At the r2SCAN+rVV10 shifted to the HSE06 gap level, Ba$_{2}$CeBe$_{2}$As$_{4}$ (C2/m) shows a long-wavelength limit of the optical refractive index n$_{∞}$ of 3.40, a high-frequency relative permittivity of 11.6, an index of refraction at 589 nm of 3.47, an optical birefringence (λ → ∞) of 0.287, a birefringence at a wavelength of 589 nm of 0.562 and a direct absorption onset at α = 1 μm⁻¹ of 1.35 eV.

According to r2SCAN+rVV10 shifted to the HSE06 gap, MnP$_{2}$S$_{6}$ (C2) has a long-wavelength limit of the optical refractive index n$_{∞}$ of 3.14, a high-frequency relative permittivity of 9.88, an index of refraction at 589 nm of 3.06, an optical birefringence (λ → ∞) of 0.542, a birefringence at a wavelength of 589 nm of 0.490 and a direct absorption onset at α = 1 μm⁻¹ of 1.31 eV.

At the r2SCAN+U shifted to the HSE06 gap level, tetragonal lithium manganese(III) oxide (I4$_{1}$/amd) shows a long-wavelength limit of the optical refractive index n$_{∞}$ of 2.04, a high-frequency relative permittivity of 4.15, an index of refraction at 589 nm of 2.10, an optical birefringence (λ → ∞) of 0.303, a birefringence at a wavelength of 589 nm of 0.336 and a V-number of 23.

At the r2SCAN shifted to the HSE06 gap level, LiPdRhF6 (P-31c) shows a long-wavelength limit of the optical refractive index n$_{∞}$ of 1.84, a high-frequency relative permittivity of 3.39, an index of refraction at 589 nm of 1.93, an optical birefringence (λ → ∞) of 0.015, a birefringence at a wavelength of 589 nm of 0.033 and a V-number of 10.

At the r2SCAN+U shifted to the HSE06 gap level, Na$_{2}$Mn(CO$_{3}$)(PO$_{4}$) (P2$_{1}$/m) shows a long-wavelength limit of the optical refractive index n$_{∞}$ of 1.70, a high-frequency relative permittivity of 2.89, an index of refraction at 589 nm of 1.80, an optical birefringence (λ → ∞) of 0.211, a birefringence at a wavelength of 589 nm of 0.303 and a direct absorption onset at α = 1 μm⁻¹ of 2.68 eV.

At the r2SCAN+U shifted to the HSE06 gap level, Cd$_{2}$FeSbO$_{6}$ (R3) shows a long-wavelength limit of the optical refractive index n$_{∞}$ of 2.05, a high-frequency relative permittivity of 4.21, an index of refraction at 589 nm of 2.12, an optical birefringence (λ → ∞) of 0.055, a birefringence at a wavelength of 589 nm of 0.063 and a V-number of 21.

According to r2SCAN shifted to the HSE06 gap, CaMg$_{7}$Si$_{8}$O$_{24}$ (P1) has a long-wavelength limit of the optical refractive index n$_{∞}$ of 1.63, a high-frequency relative permittivity of 2.65, an index of refraction at 589 nm of 1.64, an optical birefringence (λ → ∞) of 0.016, a birefringence at a wavelength of 589 nm of 0.016 and a V-number of 79.

According to r2SCAN shifted to the HSE06 gap, CsSe$_{2}$IO$_{8}$ (C2/m) has a long-wavelength limit of the optical refractive index n$_{∞}$ of 1.86, a high-frequency relative permittivity of 3.48, an index of refraction at 589 nm of 1.92, an optical birefringence (λ → ∞) of 0.281, a birefringence at a wavelength of 589 nm of 0.321 and a V-number of 22.

At the r2SCAN shifted to the HSE06 gap level, KAgCrO$_{4}$ (P2$_{1}$/m) shows a long-wavelength limit of the optical refractive index n$_{∞}$ of 2.01, a high-frequency relative permittivity of 4.03, an index of refraction at 589 nm of 2.11, an optical birefringence (λ → ∞) of 0.168, a birefringence at a wavelength of 589 nm of 0.229 and a V-number of 11.

According to r2SCAN shifted to the HSE06 gap, BaHg$_{2}$(BO$_{3}$)$_{2}$ (P$\bar{1}$) has a long-wavelength limit of the optical refractive index n$_{∞}$ of 1.90, a high-frequency relative permittivity of 3.62, an index of refraction at 589 nm of 1.96, an optical birefringence (λ → ∞) of 0.300, a birefringence at a wavelength of 589 nm of 0.349 and a V-number of 23.

According to r2SCAN shifted to the HSE06 gap, Rb$_{2}$Cu$_{2}$PuS$_{4}$ (C2/m) has a long-wavelength limit of the optical refractive index n$_{∞}$ of 2.66, a high-frequency relative permittivity of 7.06, an index of refraction at 589 nm of 1.77, an optical birefringence (λ → ∞) of 0.832, a birefringence at a wavelength of 589 nm of 1.282 and a direct absorption onset at α = 1 μm⁻¹ of 1.22 eV.

At the r2SCAN+rVV10 shifted to the HSE06 gap level, ZnSO4·4H2O (P21/c) shows a long-wavelength limit of the optical refractive index n$_{∞}$ of 1.55, a high-frequency relative permittivity of 2.40, an index of refraction at 589 nm of 1.56, an optical birefringence (λ → ∞) of 0.018, a birefringence at a wavelength of 589 nm of 0.018 and a V-number of 85.

According to r2SCAN shifted to the HSE06 gap, alpha-beryllium sulfate has a long-wavelength limit of the optical refractive index n$_{∞}$ of 1.55, a high-frequency relative permittivity of 2.39, an index of refraction at 589 nm of 1.56, an optical birefringence (λ → ∞) of 0.010, a birefringence at a wavelength of 589 nm of 0.010 and a V-number of 96.

According to r2SCAN shifted to the HSE06 gap, HoY$_{2}$N$_{3}$ (P$\bar{3}$m1) has a long-wavelength limit of the optical refractive index n$_{∞}$ of 2.92, a high-frequency relative permittivity of 8.51, an index of refraction at 589 nm of 3.03, an optical birefringence (λ → ∞) of 0.000, a birefringence at a wavelength of 589 nm of 0.002 and a direct absorption onset at α = 1 μm⁻¹ of 1.49 eV.

At the r2SCAN+rVV10 shifted to the HSE06 gap level, HfTeS$_{4}$ (P2/m) shows a long-wavelength limit of the optical refractive index n$_{∞}$ of 3.36, a high-frequency relative permittivity of 11.3, an index of refraction at 589 nm of 4.43, an optical birefringence (λ → ∞) of 0.911, a birefringence at a wavelength of 589 nm of 2.108 and a direct absorption onset at α = 1 μm⁻¹ of 1.70 eV.

According to r2SCAN+rVV10 shifted to the HSE06 gap, C$_{18}$H$_{12}$O$_{6}$Si (P$\bar{1}$) has a long-wavelength limit of the optical refractive index n$_{∞}$ of 1.80, a high-frequency relative permittivity of 3.25, an index of refraction at 589 nm of 1.87, an optical birefringence (λ → ∞) of 0.281, a birefringence at a wavelength of 589 nm of 0.321 and a V-number of 17.

According to r2SCAN+rVV10 shifted to the HSE06 gap, ordered Rb$_{0.5}$Li$_{0.5}$LaS$_{2}$ (Cmcm) has a long-wavelength limit of the optical refractive index n$_{∞}$ of 2.20, a high-frequency relative permittivity of 4.83, an index of refraction at 589 nm of 2.31, an optical birefringence (λ → ∞) of 0.041, a birefringence at a wavelength of 589 nm of 0.050 and a V-number of 14.

At the r2SCAN+rVV10 shifted to the HSE06 gap level, C$_{8}$H$_{20}$N$_{2}$O$_{2}$S (C2/c) shows a long-wavelength limit of the optical refractive index n$_{∞}$ of 1.56, a high-frequency relative permittivity of 2.44, an index of refraction at 589 nm of 1.57, an optical birefringence (λ → ∞) of 0.013, a birefringence at a wavelength of 589 nm of 0.013 and a V-number of 71.

According to r2SCAN shifted to the HSE06 gap, NaBa$_{4}$Al$_{2}$B$_{8}$O$_{18}$Cl$_{3}$ (P4$_{2}$nm) has a long-wavelength limit of the optical refractive index n$_{∞}$ of 1.66, a high-frequency relative permittivity of 2.76, an index of refraction at 589 nm of 1.68, an optical birefringence (λ → ∞) of 0.012, a birefringence at a wavelength of 589 nm of 0.012 and a V-number of 62.

According to r2SCAN shifted to the HSE06 gap, ordered TiFe$_{2}$Ge$_{0.25}$Si$_{0.75}$ (R$\bar{3}$m) has a long-wavelength limit of the optical refractive index n$_{∞}$ of 4.30, a high-frequency relative permittivity of 18.5, an index of refraction at 589 nm of 5.26, an optical birefringence (λ → ∞) of 0.001, a birefringence at a wavelength of 589 nm of 0.014 and a direct absorption onset at α = 1 μm⁻¹ of 1.99 eV.

At the r2SCAN shifted to the HSE06 gap with spin–orbit coupling level, NaPb$_{2}$IO$_{6}$ (P2$_{1}$/c) shows a long-wavelength limit of the optical refractive index n$_{∞}$ of 2.14, a high-frequency relative permittivity of 4.59, an index of refraction at 589 nm of 2.21, an optical birefringence (λ → ∞) of 0.037, a birefringence at a wavelength of 589 nm of 0.040 and a V-number of 22.

At the r2SCAN shifted to the HSE06 gap level, CsPO$_{2}$N$_{2}$H$_{4}$ (P4$_{3}$2$_{1}$2) shows a long-wavelength limit of the optical refractive index n$_{∞}$ of 1.61, a high-frequency relative permittivity of 2.59, an index of refraction at 589 nm of 1.62, an optical birefringence (λ → ∞) of 0.010, a birefringence at a wavelength of 589 nm of 0.010 and a V-number of 67.

According to r2SCAN+rVV10 shifted to the HSE06 gap, SrY2Se4 (Cmcm) has a long-wavelength limit of the optical refractive index n$_{∞}$ of 2.48, a high-frequency relative permittivity of 6.15, an index of refraction at 589 nm of 2.68, an optical birefringence (λ → ∞) of 0.029, a birefringence at a wavelength of 589 nm of 0.064 and a direct absorption onset at α = 1 μm⁻¹ of 2.45 eV.

At the r2SCAN shifted to the HSE06 gap level, V9O21(PO4) (I-4) shows a long-wavelength limit of the optical refractive index n$_{∞}$ of 2.59, a high-frequency relative permittivity of 6.73, an index of refraction at 589 nm of 2.90, an optical birefringence (λ → ∞) of 0.131, a birefringence at a wavelength of 589 nm of 0.243 and a direct absorption onset at α = 1 μm⁻¹ of 2.36 eV.

At the r2SCAN+rVV10 shifted to the HSE06 gap level, Cs2Te (Pnma) shows a long-wavelength limit of the optical refractive index n$_{∞}$ of 2.09, a high-frequency relative permittivity of 4.35, an index of refraction at 589 nm of 2.24, an optical birefringence (λ → ∞) of 0.066, a birefringence at a wavelength of 589 nm of 0.095 and a direct absorption onset at α = 1 μm⁻¹ of 3.00 eV.

At the r2SCAN+rVV10 shifted to the HSE06 gap level, rhombohedral K₄La₃PrSe₈ (R-3m) shows a long-wavelength limit of the optical refractive index n$_{∞}$ of 2.26, a high-frequency relative permittivity of 5.12, an index of refraction at 589 nm of 2.41, an optical birefringence (λ → ∞) of 0.133, a birefringence at a wavelength of 589 nm of 0.179 and a V-number of 10.

According to r2SCAN shifted to the HSE06 gap, SnF$_{3}$ (C2/c) has a long-wavelength limit of the optical refractive index n$_{∞}$ of 1.62, a high-frequency relative permittivity of 2.62, an index of refraction at 589 nm of 1.65, an optical birefringence (λ → ∞) of 0.025, a birefringence at a wavelength of 589 nm of 0.029 and a V-number of 31.

According to r2SCAN shifted to the HSE06 gap, BaRhNbO6 (C2) has a long-wavelength limit of the optical refractive index n$_{∞}$ of 2.32, a high-frequency relative permittivity of 5.40, an index of refraction at 589 nm of 2.39, an optical birefringence (λ → ∞) of 0.323, a birefringence at a wavelength of 589 nm of 0.723 and a direct absorption onset at α = 1 μm⁻¹ of 1.92 eV.

According to r2SCAN shifted to the HSE06 gap, Y2MnS4 (Fd-3m) has a long-wavelength limit of the optical refractive index n$_{∞}$ of 2.33, a high-frequency relative permittivity of 5.41, an index of refraction at 589 nm of 2.46, a direct absorption onset at α = 1 μm⁻¹ of 2.96 eV, a calculated blueshift of the absorption onset from the bandgap of 0.43 eV and a direct absorption onset at α = 10 μm⁻¹ of 3.74 eV.

According to r2SCAN shifted to the HSE06 gap, CdAu$_{2}$O$_{4}$ (I4$_{1}$/a) has a long-wavelength limit of the optical refractive index n$_{∞}$ of 2.51, a high-frequency relative permittivity of 6.31, an index of refraction at 589 nm of 2.64, an optical birefringence (λ → ∞) of 0.183, a birefringence at a wavelength of 589 nm of 0.207 and a V-number of 15.

According to r2SCAN+rVV10 shifted to the HSE06 gap, monoclinic Na3YCl6 (P21/c) has a long-wavelength limit of the optical refractive index n$_{∞}$ of 1.67, a high-frequency relative permittivity of 2.79, an index of refraction at 589 nm of 1.69, an optical birefringence (λ → ∞) of 0.007, a birefringence at a wavelength of 589 nm of 0.008 and a V-number of 43.

According to r2SCAN+rVV10 shifted to the HSE06 gap, ordered Na$_{0.5}$Li$_{0.5}$GeCl$_{3}$ (R3) has a long-wavelength limit of the optical refractive index n$_{∞}$ of 1.83, a high-frequency relative permittivity of 3.35, an index of refraction at 589 nm of 1.88, an optical birefringence (λ → ∞) of 0.024, a birefringence at a wavelength of 589 nm of 0.029 and a V-number of 24.